Simulation summary

rigid-ion Morse (force field) predicts that SrMgO2 [P4/mmm, No. 123] has an average volume per atom of 14 Å^3/atom.
vdW-DF2 predicts that Al2SnSe [I-42d, No. 122] ((110) biaxial strain, ε = +1%) has an average volume per atom of 31 Å^3/atom.
r2SCAN predicts that HgZrF6 [R-3, No. 148] (remark: doubtful: it relaxed to a cell whose proportions differ from the given one's by over 8%) has an average volume per atom of 16 Å^3/atom.
HSEsol gives Zr4CO [P2/m] an average volume per atom of 16 Å^3/atom.
PET-MAD-S 1.6 (machine-learned potential) predicts that Ga2NP [P3m1] has an average volume per atom of 16 Å^3/atom.
AM05 predicts that chalcopyrite CdSnAs2 [I-42d, No. 122] ((110) biaxial strain, ε = +1.6%) has an average volume per atom of 29 Å^3/atom.
LDA gives ordered Mg0.5Zn0.5KH2F [I4/mmm, No. 139] an average volume per atom of 12 Å^3/atom.
r2SCAN+D3(BJ) gives Nb2W2O11 [R-3m] an average volume per atom of 15 Å^3/atom.
r2SCAN gives Hf2NiIr [Fm-3m, No. 225] an average volume per atom of 17 Å^3/atom.
LAK predicts that Ti4PtZn [P4/mmm, No. 123] has an average volume per atom of 17 Å^3/atom.
PET-OMat-S (machine-learned potential) gives Fe9Ge [C2/m, No. 12] (at 20 GPa) an average volume per atom of 10 Å^3/atom.
N12 gives ScZrRuCu [Imm2, No. 44] an average volume per atom of 17 Å^3/atom.